Computed values

Au1 Cu1 Sc1 [I4mm]
functional: r²SCAN
elastic tensor component C11: 152 GPa
elastic tensor component C12: 108 GPa
elastic tensor component C13: 92.8 GPa
elastic tensor component C33: 226 GPa
elastic tensor component C44: 48.1 GPa
elastic tensor component C66: 94.3 GPa

Ca2 Hf1 O6 Sc1 [P21/c]
functional: r²SCAN
mean net atomic charge of Ca from Bader analysis: 1.60 e
mean net atomic charge of Sc from Bader analysis: 2.10 e
mean net atomic charge of Hf from Bader analysis: 2.66 e
mean net atomic charge of O from Bader analysis: -1.33 e

Ir1 La1 Pd1 Sn2 [P21/m]
functional: r²SCAN
La 5d PDOS at E_F (states/eV/La atom): 0.74
La 4f PDOS at E_F (states/eV/La atom): 0.087
Ir 5d PDOS at E_F (states/eV/Ir atom): 0.49
Pd 4d PDOS at E_F (states/eV/Pd atom): 0.24
Sn 5s PDOS at E_F (states/eV/Sn atom): 0.045
Sn 5p PDOS at E_F (states/eV/Sn atom): 0.44

NaLiOsCl6 [P-31c]
functional: r²SCAN
main component V_zz of the EFG tensor at Na: -0.28 ×10²¹ V/m²
Na quadrupolar asymmetry parameter η_Q: 0.46
Na quadrupolar coupling magnitude: 0.692 MHz
position of the highest-frequency peak in the sodium NQR spectrum: 0.358 MHz
main component V_zz of the EFG tensor at Li: 0.017 ×10²¹ V/m²
Li quadrupolar asymmetry parameter η_Q: 0.19

Ca3 Cr2 O14 Si4 [C2/c]
functional: r²SCAN+U
∂E_g/∂p: 31.7 meV/GPa
calculated band gap volume deformation potential: -3.44 eV
calculated volume deformation potential of the minimum direct band gap: -3.48 eV
fractional change in magnetic moment per fractional change in volume: 0.09
bulk modulus: 109 GPa

NpPuS3 [Pnma]
functional: r²SCAN
density of states at the Fermi level with spin-orbit coupling: 0.09 per eV per atom

Ag2 Au1 F8 Tl1 [P-1]
functional: r²SCAN
valence-band separation E_v1 − E_v2: 0.00 eV

Pd12Pt6Sn [R-3]
functional: r²SCAN
average Bader volume of Pd: 14.6 Å^3
average Bader volume of Pt: 16.6 Å^3
average Bader volume of Sn: 14.6 Å^3

Al3 Ti5 Zr1 [P63/mcm]
functional: r²SCAN
Zr 4d PDOS at E_F (states/eV/Zr atom): 0.90
Ti 3d PDOS at E_F (states/eV/Ti atom): 1.41
Al 3p PDOS at E_F (states/eV/Al atom): 0.19

ZnFe(CO3)2 [P-1]
functional: r²SCAN+U
ratio of bulk to shear moduli (K/G): 2.60
longitudinal acoustic velocity: 6.85 km s⁻¹
sound velocity v_T (shear mode): 3.45 km s⁻¹
average speed of sound: 3.87 km s⁻¹
characteristic Debye temperature Θ: 543 K
κ_ph,min: 1.7 W m⁻¹ K⁻¹

C12H10N2O3 [P-1]
functional: r²SCAN+rVV10 shifted to the HSE06 gap
refractive index extrapolated to infinite wavelength: 1.85
high-frequency dielectric constant: 3.41
refractive index n (λ = 589 nm): 1.92
static electronic birefringence: 0.317
589 nm birefringence: 0.365
V_d: 13

Rh5 Sc1 Zr2 [Pbam]
functional: r²SCAN
unscreened free-carrier plasma energy ħω_p: 3.28 eV
minimum Drude plasma frequency over polarization directions: 2.39 eV
first (lowest) plasmon energy: 10.11 eV
α_s (opaque sample): 43 %
daylight transmittance of a 10 nm film: 20 %
width of the photon-energy range with hyperbolic dispersion: 0.00 eV

Ag1 B1 Ge1 O4 [I-4]
functional: r²SCAN
∂E_g/∂p: -2.8 meV/GPa
calculated band gap volume deformation potential: 0.36 eV
calculated volume deformation potential of the minimum direct band gap: -0.80 eV
bulk modulus: 126 GPa

Pd4 Sn3 Sr2 Zn1 [P-4m2]
functional: r²SCAN
electron occupation of the 4d subshell per palladium atom: 9.4
band center ε_4d − E_F of occupied Pd states: -3.22 eV
electron occupation of the 3d subshell per zinc atom: 10
band center ε_3d − E_F of occupied Zn states: -7.32 eV
electron occupation of the 5s subshell per tin atom: 1.5
band center ε_5s − E_F of occupied Sn states: -7.58 eV

Pt1 V8 [I4/mmm]
functional: r²SCAN
elastic tensor component C11: 336 GPa
elastic tensor component C12: 153 GPa
elastic tensor component C13: 164 GPa
elastic tensor component C33: 283 GPa
elastic tensor component C44: 55.4 GPa
elastic tensor component C66: 63.4 GPa

Cl6 Cu2 K2 Rb1 [C2/m]
functional: HSE06
maximum absolute local magnetic moment on Cu (atomic-sphere integration): 0.35 Bohr magnetons

Cu1 Mg1 Pt2 [I4/mmm]
functional: r²SCAN
ratio of absorption cross-section to particle volume for a small sphere suspended in water at wavelengths of 400 to 700 nm: 19 μm²/μm³
ratio of absorption cross-section to particle volume for a small sphere suspended in water at wavelengths of 700 to 1350 nm: 4.8 μm²/μm³

Ni4 O5 Zn1 [C2/m]
functional: HSE06
calculated minimum vertical gap between the valence and conduction bands: 3.97 eV

ordered Ba1.5Ca0.5Ge [Ibam]
functional: r²SCAN shifted to the HSE06 gap
refractive index extrapolated to infinite wavelength: 3.88
high-frequency dielectric constant: 15.0
refractive index n (λ = 589 nm): 4.31
static electronic birefringence: 0.149
589 nm birefringence: 0.421
threshold energy for direct absorption of 1 per micrometer: 0.40 eV

Ba2CuZnCr2F14 [C2/c]
functional: r²SCAN+U
minimum chromium–fluorine bond distance d_min: 1.89 angstrom
minimum copper–fluorine bond distance d_min: 1.91 angstrom
minimum zinc–fluorine bond distance d_min: 2.08 angstrom
minimum barium–fluorine bond distance d_min: 2.63 angstrom

Sc1 Si1 Ti1 [P-62m]
functional: r²SCAN
wavelength at the reflectance minimum: 580 nm
reflectance at the dip minimum: 45 %

Ag3 Mn1 O8 Pd3 [C2/m]
functional: r²SCAN
net spin moment: 0.3 μB/atom

Co1 Ga1 Pd1 Ti1 [F-43m]
functional: r²SCAN
minimum cobalt–gallium bond distance d_min: 2.62 angstrom
minimum titanium–cobalt bond distance d_min: 2.62 angstrom
minimum titanium–palladium bond distance d_min: 2.62 angstrom

SrPtSb2 [Cmcm]
functional: r²SCAN+rVV10
shear modulus: 23.5 GPa
modulus of elasticity: 63.6 GPa
Poisson's ratio ν: 0.35
mass per unit volume: 8.22 g/cm3
bulk modulus: 70.0 GPa
elastic anisotropy (universal index): 0.26